DFT results

Formula & Space group & Case & Theory & Remark & Calculated electronic band gap [eV] & experiment \\
\hline
silicon tetrafluoride & I$\bar{4}$3m, No. 217 & at 8 GPa & MVS & - & 9.58 & - \\
SrCaSb$_2$As$_2$ & Pm, No. 6 & - & TM & - & 0.00 & - \\
ordered GaSb$_{0.5}$P$_{0.5}$ & P$\bar{4}$m2, No. 115 & - & HSE06 hybrid DFT & - & 0.88 & - \\
Bi$_2$Sr$_2$O$_2$Se$_3$ & C2/m, No. 12 & - & r2SCAN meta-GGA & - & 1.48 & - \\
Sn$_2$Pb$_3$SeTe$_4$ & I4mm, No. 107 & -1.2% uniaxial strain along [100] & HSE06 hybrid DFT & - & 0.38 & - \\
ordered GeS$_{1.5}$Se$_{0.5}$ & Pm, No. 6 & - & HSE06 hybrid DFT & - & 0.82 & - \\
ScGd$_3$O & Pm$\bar{3}$m, No. 221 & - & GGA-PBEsol & not the ground state & 0.00 & - \\
LaBrI$_2$ & Cmcm, No. 63 & -3% biaxial strain in the (010) plane & B3PW91 & - & 3.41 & - \\
Ge2Pb7C & R3m & - & DFT-LDA & - & 0.00 & - \\
SnIrRhHf & F$\bar{4}$3m, No. 216 & - & HISS & - & 0.00 & - \\
RuTaLiGe & F$\bar{4}$3m, No. 216 & - & MS2 & - & 0.66 & - \\
Ga$_3$InAs$_2$SbP & Pm, No. 6 & - & HSE06 hybrid DFT & - & 0.25 & - \\
Sr2CN2O & R-3m & - & HSE06 hybrid DFT & - & 4.92 & - \\
Cd$_2$Fe & Cmcm, No. 63 & on the lattice of FeZn2 & PBEsol+DMFT & - & 0.00 & - \\
ScYLi$_2$Se$_2$S$_2$ & P2/m, No. 10 & - & PBE0-1/3 & - & 3.68 & - \\
InAl$_2$GaAsBi$_3$ & Pm, No. 6 & on the lattice of InAl2GaAsSb3 & GGA-PBEsol & - & 0.00 & - \\
β-cristobalite SiO2 & I-42d & +2% uniaxial strain along [110], other dimensions held & HSE06 hybrid DFT & - & 7.60 & unstrained SiO2 (quartz, P3121): band gap 9.0 eV (approximate) \\
NaGeCl3 & R3c & - & r2SCAN meta-GGA & - & 4.16 & - \\
ordered NbS$_{1.75}$Se$_{0.25}$ & Cm, No. 8 & - & HISS & - & 0.00 & - \\
Ca$_2$AsN$_3$ & Cmc2$_1$, No. 36 & - & PBEsol+D3(BJ) & - & 2.59 & - \\
Al$_2$S$_2$Se & Imm2, No. 44 & - & HISS & - & 2.49 & - \\
HgNa$_2$GeTeSSe$_2$ & P1, No. 1 & - & HISS & - & 1.56 & - \\
KGaSe2 & I-42d & - & LAK & - & 2.48 & - \\
LiCaCoH6 & F-43m & +2% biaxial strain in the (110) plane & mBJ & - & 3.45 & - \\